Al$_{3}$As$_{3}$Ga$_{3}$PSb$_{2}$ (Cm); optB88-vdW; hole effective mass m$_{h}$* harmonically averaged over directions: 0.163 m₀
CaCoGa$_{2}$Mg (P4/mmm); DFT (PBEsol); volume: 19 A^3/atom
Pb2ZnSnTe4 (P2/m); SevenNet-l3i5 (machine-learned potential); bulk modulus B$_{0}$: 39 GPa
CaClCsO$_{6}$Sr (R3); SCAN (remark: doubtful: it includes the strain energy of another functional's geometry); ΔH$_{f}$: -1.3 eV/atom
Pb2Hf7O16 (R-3), +3.6% shear strain between [1-100] and [0001]; PET-MAD-S 1.6 (machine-learned potential); E(ε) − E(0): 4.715 meV per atom; τ: 3.331 GPa
CdMgO$_{4}$Zn$_{2}$ (Pm); DFT (PBEsol); CBM effective mass: 0.17 m₀
Al$_{2}$MgO$_{6}$Sn (P-3m1); r2SCAN meta-GGA; CBM effective mass: 0.45 m₀
Ir$_{4}$Mg$_{2}$Si$_{4}$Sr (I-42m); r2SCAN meta-GGA; volume: 18 A^3/atom
CoCu$_{16}$Ru (C2/m); HSE06 hybrid DFT; theoretical band-gap energy: 0.0 eV
CoNi$_{4}$Pt$_{5}$ (P4/mmm); optB88-vdW; total magnetic moment per atom: 0.6 μB per atom
Al$_{7}$As$_{6}$GaP$_{2}$ (Pm), (100) biaxial strain, ε$_{∥}$ = +2%, ε$_{⊥}$ = 0; DFT-LDA; theoretical smallest direct gap: 1.117 eV
O$_{3}$Sc$_{4}$ (I4/mmm); r2SCAN meta-GGA; average DOS within approximately ±0.2 eV of the Fermi level: 0.639 states/eV per atom
Ag$_{6}$Cu$_{3}$In$_{2}$ (C2/m); DFT (PBEsol); average DOS within approximately ±0.4 eV of the Fermi level: 0.289 states/eV per atom
Cl$_{9}$Cs$_{4}$I$_{3}$Pb$_{4}$ (Pm), +3% isotropic strain within the (100) plane; PET-OMat-S (machine-learned potential); volume: 40 A^3/atom
MnRe2O8 (P-3m1), +1.5% biaxial strain in the (0001) plane; OFR2 (remark: not the ground state); total magnetic moment per atom: 0.5 μB per atom
CdNi$_{2}$Y (P6$_{3}$/mmc); SCAN+rVV10; average DOS within approximately ±0.2 eV of the Fermi level: 0.531 states/eV per atom
tin monocarbide (SnC) (P6$_{3}$mc); DFT (PBEsol); lowest optical phonon frequency at Γ (imaginary shown as negative): 75.14 cm⁻¹
Hf$_{2}$SSe$_{5}$W (Cm), keeping the VHf$_{2}$SSe$_{5}$ lattice; optB88-vdW; average DOS within approximately ±0.2 eV of the Fermi level: 0.533 states/eV per atom
MoTaS2Se2 (P-6m2), +1.6% biaxial strain in the (0001) plane, other dimensions held; rev-vdW-DF2; average DOS within approximately ±0.2 eV of the Fermi level: 0.500 states/eV per atom; E(ε) − E(0): 6.924 meV per atom; average in-plane normal stress (+ tensile, − compressive): 3.532 GPa
Fr$_{2}$H$_{4}$Ni (I4/mmm), at 1.5 gigapascals; DFT (PBEsol); volume: 21 A^3/atom
bromine(V) fluoride (BrF$_{5}$) (Cmc2$_{1}$); HSE06+D3 (remark: doubtful: two programs disagree under rev-vdW-DF2); volume: 15 A^3/atom
Ba$_{2}$O$_{9}$SrTi$_{3}$ (Cm); rigid-ion Morse (force field) (remark: doubtful); volume: 13 A^3/atom
LiSr2AuO4 (P4/mmm), -1% biaxial strain in the (001) plane; SevenNet-0 (machine-learned potential); E(ε) − E(0): 2.332 meV per atom; average in-plane normal stress (+ tensile, − compressive): -2.625 GPa
GaNb$_{6}$Pd (P3); MACE-MPA-0 (machine-learned potential); aggregate shear-wave velocity V$_{S}$: 2.733 km s⁻¹; θ$_{D}$^el: 350.3 K